polar orthorhombic (Pca21) HfO2 with Al on 6.25% of the cation sites and Mo on 3.12% of the cation sites, stress-free, one quasi-random Hf29Al2MoO64 cell, single domain, axis 1 the long one and 3 along the polarization as counted from fluorite / HSE06 (remark: not checked against measurements) / elastic modulus C44 86 GPa / elastic modulus C55 50 GPa / elastic modulus C66 103 GPa
ZrO2 (polar orthorhombic, No. 29) doped with Sr and W on 6.25% and 6.25% of the cation sites respectively, stress-free, one quasi-random Zr28Sr2W2O64 cell, single domain, axis 1 the long one and 3 along the polarization as counted from fluorite / r²SCAN+rVV10 (remark: not checked against measurements) / elastic modulus C44 78 GPa / elastic modulus C55 74 GPa / elastic modulus C66 109 GPa
Hf0.25Zr0.75O2 (polar orthorhombic Pca2₁) doped with Ca on 6.25% of the cation sublattice and charge-balanced by vacancies on 3.12% of O sites, stress-free, one quasi-random Zr23Hf7Ca2O62 cell, single domain, axis 1 the long one and 3 along the polarization as counted from fluorite / r2SCAN (remark: not checked against measurements) / elastic modulus C44 80 GPa / elastic modulus C55 70 GPa / elastic modulus C66 101 GPa
polar orthorhombic (Pca21) ZrO2 with Ge on 3.12% of the cation sites and Ce on 3.12% of the cation sites, stress-free, one quasi-random Zr30GeCeO64 cell, single domain, axis 1 the long one and 3 along the polarization as counted from fluorite / PBEsol (remark: not checked against measurements) / elastic modulus C44 77 GPa / elastic modulus C55 73 GPa / elastic modulus C66 108 GPa
Hf0.25Zr0.75O2 (polar orthorhombic Pca2₁) doped with Ga on 6.25% of the cation sublattice and charge-balanced by vacancies on 1.56% of O sites, stress-free, one quasi-random Zr23Hf7Ga2O63 cell, single domain, axis 1 the long one and 3 along the polarization as counted from fluorite / HSE06 (remark: not checked against measurements) / elastic modulus C44 75 GPa / elastic modulus C55 55 GPa / elastic modulus C66 96 GPa
polar orthorhombic (Pca21) ZrO2 with Sn on 6.25% of the cation sites, (001) film at 0% biaxial strain, one quasi-random Zr30Sn2O64 cell, single domain, axis 1 the long one and 3 along the polarization as counted from fluorite / r²SCAN+rVV10 (remark: not checked against measurements) / elastic modulus C44 87 GPa / elastic modulus C55 81 GPa / elastic modulus C66 123 GPa
Y- and Cl-doped o-Hf0.5Zr0.5O2 (Pca2₁), Y on 6.25% of cation sites and Cl on 3.12% of anion sites, stress-free, one quasi-random Hf15Zr15Y2O62Cl2 cell, single domain, axis 1 the long one and 3 along the polarization as counted from fluorite / LDA (remark: not checked against measurements) / elastic modulus C44 86 GPa / elastic modulus C55 93 GPa / elastic modulus C66 124 GPa
ZrO2 (polar orthorhombic Pca2₁) doped with Ho on 6.25% of the cation sublattice and charge-balanced by vacancies on 1.56% of O sites, stress-free, one quasi-random Zr30Ho2O63 cell, single domain, axis 1 the long one and 3 along the polarization as counted from fluorite / HSE06 (remark: not checked against measurements) / elastic modulus C44 83 GPa / elastic modulus C55 70 GPa / elastic modulus C66 107 GPa